Simulation summary

DD-RSH-CAM run on Au1 Nd1 S2 in R3̄m, #166 (remark: 4f levels left out) finished: offset of the lowest direct gap above the band gap calculated with DD-RSH-CAM = 0.65 eV
HSE06 run on Al16 Ga8 In7 Ir1 O48 in P1, #1 finished: mean atomic volume = 11.6 Å³/atom
r²SCAN run on Y5Ag2 in C2/c, (001) surface finished: surface energy per unit area = 1.06 J/m²
r²SCAN run on Cd1 S6 Ta3 in P6₃22, #182 finished: crystal density = 7.14 g cm⁻³, formation energy with respect to competing phases = -13 meV atom⁻¹, E_coh per atom = 5.43 eV per atom, DOS at EF = 0.31 per eV per atom
r²SCAN run on K1 Nb1 O6 Te1 in P4₁, #76 finished: computed VBM–CBM gap = 2.73 eV
HSE06 run on K1 Nd1 Te2 in R3̄m, #166 (remark: 4f levels left out) finished: computed Eg^dir = 2.75 eV
r2SCAN+rVV10 run on S3 Sc2 Tl1 in P3̄m1, #164 (remark: with spin-orbit coupling) finished: formation energy with respect to competing phases = 75 meV atom⁻¹
r2SCAN+rVV10 run on Pb3 Sn1 Te4 in P4/mmm, #123 finished: modulus of rigidity = 28 GPa, Young's modulus (Y) = 70 GPa